Calculated properties

| compound | symmetry | case | functional | remark | result | lab value |
|---|---|---|---|---|---|---|
| BiPtLaO6 | P312 | - | MACE-MPA-0 (machine-learned potential) | - | formation enthalpy -1.69 eV atom⁻¹ | - |
| Ga2InBSb4 | R3m | - | PBEsol | without LO-TO splitting | highest Γ-point phonon frequency 536 cm^-1 | - |
| molybdenum digermanide (MoGe2) | Fddd | same cell size and shape as TiGe2 | r2SCAN | - | computed electronic band gap 0.00 eV | unstrained MoGe2 (phase not stated): band gap = 0 eV (metallic, no gap) |
| Hg2Cd3S4Te | Imm2 | +3% equibiaxial strain in (100) | PBEsol | doubtful: it relaxed to a cell whose proportions differ from the given one's by over 8%; without LO-TO splitting | highest Γ-point phonon frequency 260 cm^-1 | - |
| cadmium thioindate (CdIn2S4) | I-42m | +1.5% [001]/[100] shear strain | PBEsol | without LO-TO splitting | highest Γ-point phonon frequency 322 cm^-1 | unstrained CdIn2S4 (spinel, Fd-3m): highest zone-centre phonon = 374 cm⁻¹ (76 K, A1g, Raman) |
| Sn2HfGeO8 | Cmmm | - | PBEsol | - | ε(0) 17.3 | - |
| Al4RhCu3 | Cmmm | - | BEEF-vdW | - | density of states N(E) averaged over approximately E_F ± 0.2 eV 0.213 states/eV per atom | - |
| elpasolite CuKCs2F6 | - | -2.4% equibiaxial strain in (111) | HSE12 | - | volume per atom 17.7 Å3/atom | - |
| InGaAl2O6 | R-3 | -0.5% uniaxial strain along [0001] | PBEsol | - | computed min. direct gap 3.404 eV | - |
| Cu6PdPt | P4/mmm | same cell size and shape as PtNiCu6 | r2SCAN | - | average nearest-neighbour interatomic distance 2.549 angstrom; average Pd-site bond length (12 nearest neighbors) 2.555 angstrom | - |
| RuW2Ta2 | I4/mmm | - | optB86b-vdW | - | formation enthalpy -0.20 eV atom⁻¹ | - |
| KGaSnS4 | I-4 | - | vdW-DF2 | - | volume per atom 30.4 Å3/atom | - |